Computed values

formula  symmetry  system  method  remark  result
B2 VRu  Pm-3m  Pd substitutional on vanadium, 25% Pd substitution  r²SCAN  -  cell length a 3.005 Å; average distance from the dopant site to its 8 nearest neighbors 2.623 Å; volume change per atom 1.865 %
Y4Ir3Au  P4/mmm  -  r²SCAN  -  cell length a 3.395 Å; c-axis length 14.38 Å
MgScSe2  R3m  P substituting for Se (site 1 of 2), 1 in 14  r²SCAN  -  cell length a 3.775 Å; c-axis length 19.98 Å; average distance from the dopant site to its 6 nearest neighbors 2.629 Å; volume change per atom -0.177 %
Sr3Zn2Sn4  C2/m  -  r²SCAN  -  cell length a 12.12 Å; cell parameter along the b axis 4.710 Å; c-axis length 9.146 Å; ρ 5.643 g cm⁻³; average nearest-neighbor distance 2.931 Å; interaxial angle β in the conventional cell 101.8 °
Pd12CuSb3  P4/mmm  -  r²SCAN  -  cell length a 3.994 Å; c-axis length 15.79 Å
LaRh2B2N  I4/mmm  O substitutional on N, 1 of 5 replaced  r²SCAN  -  cell length a 3.901 Å; c-axis length 9.925 Å; average distance from the dopant site to its 2 nearest neighbors 1.540 Å; volume change per atom 0.059 %
SrHfIr2Al  I-4m2  Zr substitutional on Hf, 1 of 5 replaced  r²SCAN  -  cell length a 4.278 Å; c-axis length 11.37 Å; average distance from the dopant site to its 4 nearest neighbors 2.642 Å; volume change per atom 0.218 %
cadmium carbodiimide (CdCN2)  R-3m  Cr substitutional on Cd, 1 of 8 replaced  r²SCAN  -  cell length a 3.512 Å; c-axis length 14.50 Å; average distance from the dopant site to its 6 nearest neighbors 2.226 Å; volume change per atom -2.343 %
TaRh5Ga4  P4/mmm  In substituting for Ga (site 2 of 2), 1 in 16  r²SCAN  -  cell length a 2.939 Å; c-axis length 16.28 Å; average distance from the dopant site to its 8 nearest neighbors 2.668 Å; volume change per atom 1.129 %
Ga8Te3SeS4  P1  -  rVV10  -  cell length a 3.892 Å; cell parameter along the b axis 6.655 Å; c-axis length 16.61 Å
strontium dioxide (SrO2)  Cmcm  -  r²SCAN  doubtful  cell length a 5.152 Å; cell parameter along the b axis 8.271 Å
Ca3Cu8Ga3  P-1  -  r²SCAN  -  cell length a 4.208 Å; cell parameter along the b axis 7.800 Å; c-axis length 7.971 Å
In7P4As3  Cm  -  r²SCAN  -  cell length a 18.46 Å; cell parameter along the b axis 4.239 Å; c-axis length 10.37 Å
La2AgSi3  Fmmm  -  r²SCAN  -  cell length a 8.416 Å; cell parameter along the b axis 8.896 Å; c-axis length 14.51 Å
TiMoAl2  Imm2  -  r²SCAN  -  cell length a 3.507 Å; cell parameter along the b axis 4.187 Å; c-axis length 8.447 Å; ρ 5.296 g cm⁻³; average nearest-neighbor distance 2.710 Å; shortest interatomic distance 2.688 Å
YbHg2  P6/mmm  Sc substituting for Yb, 1 in 12  r²SCAN  -  cell length a 4.893 Å; c-axis length 3.476 Å; average distance from the dopant site to its 14 nearest neighbors 3.295 Å; volume change per atom -1.136 %
BaMnS2O8  P321  -  r²SCAN  -  cell length a 5.110 Å; c-axis length 7.629 Å
fct CoPt  -  Sc substitutional on Co, 1 of 16 replaced  PBEsol  -  cell length a 2.670 Å; c-axis length 3.695 Å; average distance from the dopant site to its 12 nearest neighbors 2.711 Å; volume change per atom 1.691 %
Zr4Ni7Ge6  Im-3m  -  r²SCAN  -  cell length a 7.895 Å
LaRhNiGa2  P4/nmm  -  r²SCAN  -  cell length a 4.298 Å; c-axis length 9.720 Å; ρ 8.138 g cm⁻³; average nearest-neighbor distance 2.597 Å; shortest interatomic distance 2.414 Å
MnIr2Ni6  P-1  -  r²SCAN  not the ground state  cell length a 4.408 Å; cell parameter along the b axis 4.470 Å; c-axis length 5.690 Å; ρ 12.35 g cm⁻³; average nearest-neighbor distance 2.475 Å; shortest interatomic distance 2.433 Å
Cr3Si-type V3Au  -  Hf substitutional on vanadium, 1 of 24 replaced  PBEsol  -  cell length a 4.837 Å; average distance from the dopant site to its 14 nearest neighbors 2.869 Å; volume change per atom 1.824 %
Sc2GaAlN4  C2/m  -  HSE06  -  cell length a 10.00 Å; cell parameter along the b axis 3.068 Å; c-axis length 5.314 Å; ρ 5.023 g cm⁻³; average nearest-neighbor distance 2.122 Å; interaxial angle β in the conventional cell 100.3 °
Ti3IrCo2  P4/mmm  -  PBEsol  -  cell length a 2.941 Å; c-axis length 9.256 Å
Cr2Ag2SbS6  C2/m  Mn substitutional on Cr, 1 of 6 replaced  r²SCAN  -  cell length a 6.327 Å; cell parameter along the b axis 10.81 Å; c-axis length 7.310 Å; average distance from the dopant site to its 6 nearest neighbors 2.449 Å; volume change per atom -1.194 %
Au3AgSn3  R-3  -  r²SCAN  -  cell length a 8.108 Å; c-axis length 17.41 Å; ρ 10.60 g cm⁻³; average nearest-neighbor distance 2.759 Å; Ag–neighbour distance averaged over the 12 closest atoms 3.097 Å
CdGa2Se2Te2  P1  Ge substituting for Ga (site 1 of 2), 1 in 10  r²SCAN  -  cell length a 5.985 Å; cell parameter along the b axis 6.053 Å; c-axis length 7.053 Å; average distance from the dopant site to its 4 nearest neighbors 2.658 Å; volume change per atom 0.437 %
Pt5Cu3  R-3m  -  r²SCAN  -  cell length a 5.441 Å; c-axis length 13.21 Å; ρ 17.16 g cm⁻³; average nearest-neighbor distance 2.704 Å; Pt–neighbour distance averaged over the 12 closest atoms 2.712 Å
Sr4NiO6  R-3c  -  r²SCAN  -  cell length a 9.573 Å; c-axis length 11.83 Å
Ga3Al5P2As6  R3m  Be substitutional on Al (site 4 of 5), 1 of 15 replaced  r²SCAN  -  cell length a 3.957 Å; c-axis length 77.75 Å; average distance from the dopant site to its 4 nearest neighbors 2.284 Å; volume change per atom -1.140 %
spinel magnesium orthogermanate  -  Bi substitutional on Ge, 1 of 8 replaced  r²SCAN  -  cell length a 8.327 Å; average distance from the dopant site to its 4 nearest neighbors 2.092 Å; volume change per atom 2.900 %
InHBr  C2/m  -  PBEsol  -  cell length a 17.65 Å; cell parameter along the b axis 4.372 Å; c-axis length 4.634 Å; ρ 3.766 g cm⁻³; average nearest-neighbor distance 2.235 Å; interaxial angle β in the conventional cell 105.2 °